Calculated properties

Calculations on monoclinic TaLa2N3 (C2/c) with r2SCAN yield an electrons per atom (filled shells, N 2p) of 4.0 and a band centre from the Fermi level (filled shells, N 2p) of -3.92 eV.
With r²SCAN+rVV10, we obtain for monoclinic IrSn3S8 (C2/m) an electrons per atom (filled shells, Sn 5s) of 1.2, a band centre from the Fermi level (filled shells, Sn 5s) of -7.66 eV, an electrons per atom (filled shells, Sn 5p) of 2.0, an electrons per atom (filled shells, Ir 5d) of 7.4, a band centre from the Fermi level (filled shells, Ir 5d) of -2.76 eV and an electrons per atom (filled shells, S 3p) of 4.5.
Calculations on rhombohedral InTl2KCl6 (R-3) with r²SCAN+rVV10 yield an electrons per atom (filled shells, K 3p) of 6.0, a band centre from the valence band top (filled shells, K 3p) of -11.56 eV, an electrons per atom (filled shells, Tl 6s) of 1.9, a band centre from the valence band top (filled shells, Tl 6s) of -2.75 eV, an electrons per atom (filled shells, Tl 6p) of 0.7 and an electrons per atom (filled shells, In 5s) of 0.8.
With r²SCAN+rVV10, we obtain for triclinic CdAg5Cl12 (P-1) an electrons per atom (filled shells, Ag 4d) of 9.5, a band centre from the valence band top (filled shells, Ag 4d) of -3.28 eV, an electrons per atom (filled shells, Cd 4d) of 10, a band centre from the valence band top (filled shells, Cd 4d) of -7.31 eV, an electrons per atom (filled shells, Cl 3p) of 5.5 and a band centre from the valence band top (filled shells, Cl 3p) of -2.47 eV.
Calculations on La3Ru3Zn (P21/m) with r2SCAN yield an electrons per atom (filled shells, Zn 3d) of 9.9 and a band centre from the Fermi level (filled shells, Zn 3d) of -7.10 eV.
Calculations on orthorhombic InNbTi2 (Cmcm) with r2SCAN yield an electrons per atom (filled shells, Ti 3d) of 2.8, a band centre from the Fermi level (filled shells, Ti 3d) of -1.20 eV, an electrons per atom (filled shells, Nb 4d) of 4.5, a band centre from the Fermi level (filled shells, Nb 4d) of -1.35 eV, an electrons per atom (filled shells, In 5s) of 1.2 and a band centre from the Fermi level (filled shells, In 5s) of -6.20 eV.
With r²SCAN+rVV10, we obtain for orthorhombic ZrMnCsSe3 (Cmcm) an electrons per atom (filled shells, Cs 5p) of 6.0, a band centre from the Fermi level (filled shells, Cs 5p) of -9.69 eV, an electrons per atom (filled shells, Mn 3d) of 5.5, a band centre from the Fermi level (filled shells, Mn 3d) of -3.41 eV, an electrons per atom (filled shells, Zr 4d) of 2.9 and an electrons per atom (filled shells, Se 4p) of 4.8.
Calculations on MgNi2Cu (I4/mmm) with r2SCAN yield an electrons per atom (filled shells, Ni 3d) of 9.0, a band centre from the Fermi level (filled shells, Ni 3d) of -1.36 eV, an electrons per atom (filled shells, Cu 3d) of 9.8 and a band centre from the Fermi level (filled shells, Cu 3d) of -2.91 eV.
Calculations on triclinic C9H10ClN3O (P-1) with r²SCAN+rVV10 yield an electrons per atom (filled shells, C 2p) of 2.7, a band centre from the valence band top (filled shells, C 2p) of -5.49 eV, an electrons per atom (filled shells, H 1s) of 0.7, a band centre from the valence band top (filled shells, H 1s) of -5.88 eV, an electrons per atom (filled shells, O 2p) of 4.7 and a band centre from the valence band top (filled shells, O 2p) of -3.02 eV.
With r2SCAN, we obtain for orthorhombic PdCa5 (Pnma) an electrons per atom (filled shells, Pd 4d) of 9.7 and a band centre from the Fermi level (filled shells, Pd 4d) of -3.06 eV.
With r2SCAN, we obtain for orthorhombic AlTm2Si2 (Immm) an electrons per atom (filled shells, Tm 5d) of 2.3, a band centre from the Fermi level (filled shells, Tm 5d) of -2.20 eV, an electrons per atom (filled shells, Al 3p) of 2.2, a band centre from the Fermi level (filled shells, Al 3p) of -3.55 eV, an electrons per atom (filled shells, Si 3p) of 3.0 and a band centre from the Fermi level (filled shells, Si 3p) of -3.13 eV.
Calculations on Hf4AlAsN2 (P-6m2) with r2SCAN yield an electrons per atom (filled shells, As 4p) of 3.6, a band centre from the Fermi level (filled shells, As 4p) of -3.81 eV, an electrons per atom (filled shells, N 2p) of 4.0 and a band centre from the Fermi level (filled shells, N 2p) of -5.87 eV.
Calculations on tetragonal PtNi15Fe4 (P4/mmm) with r2SCAN yield an electrons per atom (filled shells, Fe 3d) of 6.6, a band centre from the Fermi level (filled shells, Fe 3d) of -3.76 eV, an electrons per atom (filled shells, Ni 3d) of 8.8, a band centre from the Fermi level (filled shells, Ni 3d) of -2.43 eV, an electrons per atom (filled shells, Pt 5d) of 9.1 and a band centre from the Fermi level (filled shells, Pt 5d) of -3.93 eV.
Calculations on tetragonal Zn5AuAg (P4/mmm) with r2SCAN yield an electrons per atom (filled shells, Ag 4d) of 9.8, a band centre from the Fermi level (filled shells, Ag 4d) of -5.63 eV, an electrons per atom (filled shells, Au 5d) of 9.8, a band centre from the Fermi level (filled shells, Au 5d) of -5.16 eV, an electrons per atom (filled shells, Zn 3d) of 10 and a band centre from the Fermi level (filled shells, Zn 3d) of -7.76 eV.
Calculations on hexagonal AuAgBa2Sb2 (P-6m2) with r²SCAN+rVV10 yield an electrons per atom (filled shells, Sb 5s) of 1.8, a band centre from the Fermi level (filled shells, Sb 5s) of -9.57 eV, an electrons per atom (filled shells, Sb 5p) of 4.5 and a band centre from the Fermi level (filled shells, Sb 5p) of -2.53 eV.
With r²SCAN+rVV10, we obtain for monoclinic C3H8BrNPd (P2_1/c) an electrons per atom (filled shells, N 2p) of 4.3, a band centre from the valence band top (filled shells, N 2p) of -5.78 eV, an electrons per atom (filled shells, H 1s) of 0.6, a band centre from the valence band top (filled shells, H 1s) of -5.97 eV, an electrons per atom (filled shells, Pd 4d) of 8.9 and a band centre from the valence band top (filled shells, Pd 4d) of -1.07 eV.
Calculations on Na3Sc3RuO8 (R-3m) with r2SCAN yield an electrons per atom (filled shells, Sc 3d) of 1.2, a band centre from the valence band top (filled shells, Sc 3d) of -4.36 eV, an electrons per atom (filled shells, Ru 4d) of 5.9, a band centre from the valence band top (filled shells, Ru 4d) of -3.94 eV, an electrons per atom (filled shells, O 2p) of 5.0 and a band centre from the valence band top (filled shells, O 2p) of -3.92 eV.
Calculations on orthorhombic MnMg14Y (Amm2) with r2SCAN yield an electrons per atom (filled shells, Y 4d) of 3.1, a band centre from the Fermi level (filled shells, Y 4d) of -1.28 eV, an electrons per atom (filled shells, Mn 3d) of 5.5 and a band centre from the Fermi level (filled shells, Mn 3d) of -3.65 eV.
With r2SCAN, we obtain for hexagonal Nb3IrS6 (P6_322) an electrons per atom (filled shells, Ir 5d) of 7.6, a band centre from the Fermi level (filled shells, Ir 5d) of -3.87 eV, an electrons per atom (filled shells, Nb 4d) of 4.2, a band centre from the Fermi level (filled shells, Nb 4d) of -3.67 eV, an electrons per atom (filled shells, S 3p) of 4.4 and a band centre from the Fermi level (filled shells, S 3p) of -4.74 eV.
Calculations on tetragonal Zn6NbSc (P4/mmm) with r2SCAN yield an electrons per atom (filled shells, Sc 3d) of 2.4, a band centre from the Fermi level (filled shells, Sc 3d) of -1.45 eV, an electrons per atom (filled shells, Nb 4d) of 5.4, a band centre from the Fermi level (filled shells, Nb 4d) of -1.60 eV, an electrons per atom (filled shells, Zn 3d) of 10 and a band centre from the Fermi level (filled shells, Zn 3d) of -7.16 eV.
With r2SCAN, we obtain for Ti4Rh3Pt2 (C2/m) an electrons per atom (filled shells, Ti 3d) of 2.8, a band centre from the Fermi level (filled shells, Ti 3d) of -2.52 eV, an electrons per atom (filled shells, Rh 4d) of 8.3, a band centre from the Fermi level (filled shells, Rh 4d) of -2.94 eV, an electrons per atom (filled shells, Pt 5d) of 8.9 and a band centre from the Fermi level (filled shells, Pt 5d) of -4.28 eV.
Calculations on monoclinic SrAg2Rb3F9 (C2/m) with r2SCAN yield an electrons per atom (filled shells, Rb 4p) of 6.0, a band centre from the valence band top (filled shells, Rb 4p) of -9.50 eV, an electrons per atom (filled shells, Ag 4d) of 9.3, a band centre from the valence band top (filled shells, Ag 4d) of -2.77 eV, an electrons per atom (filled shells, F 2p) of 5.7 and a band centre from the valence band top (filled shells, F 2p) of -3.34 eV.
Calculations on CuSc2InS4 (Cmcm) with r2SCAN yield an electrons per atom (filled shells, Cu 3d) of 9.7, a band centre from the valence band top (filled shells, Cu 3d) of -2.94 eV, an electrons per atom (filled shells, Sc 3d) of 1.6, an electrons per atom (filled shells, In 5s) of 1.8, a band centre from the valence band top (filled shells, In 5s) of -3.23 eV and an electrons per atom (filled shells, In 5p) of 1.0.
Calculations on orthorhombic MoW2Ta3 (Cmmm) with r2SCAN yield an electrons per atom (filled shells, Ta 5d) of 4.0, a band centre from the Fermi level (filled shells, Ta 5d) of -2.09 eV, an electrons per atom (filled shells, W 5d) of 5.0, a band centre from the Fermi level (filled shells, W 5d) of -2.03 eV, an electrons per atom (filled shells, Mo 4d) of 5.3 and a band centre from the Fermi level (filled shells, Mo 4d) of -1.95 eV.